Simulation summary

Task: estimate the r2SCAN result for Mn_Ru at the (101̄1) CTB in Ru (elemental ruthenium) in No. 194.
Answer: Q_Bader of Mn on the tighter site of the fault plane 0.66 e, distance from Mn to its nearest atom, on the tighter site in the fault plane 2.511 Å, QTAIM charge of Mn at a site remote from the fault 0.70 e, nearest-neighbor distance of Mn far from the fault 2.648 Å and relaxation volume far from the fault -0.3 Å^3

Task: estimate the r2SCAN result for Mn replacing Mo at the peak of the γ-surface path for a 1/2[11̄1] displacement on (110) in Mo (molybdenum) in No. 229.
Answer: Bader charge on Mn at the site closest to the fault plane 0.22 e, d_min(Mn–X) at the site nearest the fault plane, X = any neighboring atom 2.704 Å, QTAIM charge of Mn at a site remote from the fault 0.26 e, nearest-neighbor distance of Mn far from the fault 2.745 Å and relaxation volume far from the fault -1.7 Å^3

Task: estimate the r2SCAN on r2SCAN+rVV10 geometries result for a Mn atom (bonded to 5 C and Mn; one of 2 alike) of gaseous dimanganese decacarbonyl (Mn2(CO)10) (isolated molecule).
Answer: net Bader charge of the manganese atom in the ground state 0.91 e and Bader charge of Mn with the core hole (hole charge included) 0.72 e

Task: estimate the r2SCAN result for manganese incorporated on the molybdenum sublattice (Mn_Mo) in Mo₂N (dimolybdenum nitride) in No. 141.
Answer: QTAIM atomic charge q(Mn) 0.85 e, Mn magnetic moment 3.54 Bohr magnetons, Ω_rel -0.3 Å^3 and shortest manganese-nitrogen distance 2.07 Å